Calculated properties

With transition-state theory on optB88-vdW//r²SCAN+rVV10 (no better than guessing on published processes), we obtain for the initial uptake of methoxo(methyl)bis(methylcyclopentadienyl)hafnium after the inhibitor butanethiol (100 Pa; a layer with a one-molecule gap in each cell wherever it stays) on clean copper (111) versus OH-terminated amorphous HfO2 (6.7 OH/nm²) (partial pressure of the precursor: 10 Pa) (remark: r2SCAN+rVV10 missed its lab check on sticking probabilities; first steps on ideal surfaces, not a film's selectivity; one patch of a glass that a learned potential made; the limits are for a further step that takes 1 s or no time; this approach missed its lab check on selectivity; uptake on Cu(111) is rough; uptake on HfO2 may be too low) a lower bound on log10 of the ratio of uptake rates, Cu(111) to HfO2, at 250 °C of -25.2 and an upper end of the range of log10(rate on Cu(111) / rate on HfO2) for uptake at 250 °C of -23.5.
With LAK + defect scattering theory, we obtain for a Mg_Al center in cubic AlMo3 (Pm-3n) (remark: not checked against measurements) a Δρ_0/c in the dilute limit of 1.20 μΩ cm per at.%.
Calculations on crystalline Si3Ge (P-4m2) with 7.5×10²⁰ cm⁻³ of Bi impurities at 6.25% Ge-site occupancy (ordered alloy supercell, periodic charge-neutral doping, pristine r2SCAN lattice constants, SOC not included) with DFT-r2SCAN (remark: not checked against measurements) yield an energy of the conduction valley at 0.33 of the way from Γ to Z relative to the band edge (undoped host) of 0.189 eV and a change on doping in the energy of the conduction valley at 0.33 of the way from Γ to Z relative to the band edge of 0.111 eV.
With HSE06-D3//r²SCAN+rVV10, we obtain for hexafluorobutadiene adsorbed on bare β-Ga2O3(010) (molecular adsorbate, areal density 0.73 nm⁻²) (remark: not checked against measurements; the surface is metastable, as it has a lower form; at best metastable, as a reacted form is lower in r2SCAN+rVV10; a bond of the surface opens) an adsorption energy (negative if bound) of -2.68 eV.